Simulation summary

At the MS-B86bl level, CaPbHfZrO6 (space group Cm) (remark: doubtful: the cell and its end members may not have kept one structure) shows an energy of mixing from CaPbHf2O6 and CaPbZr2O6 in the Imm2 structure of 0.225 meV/atom.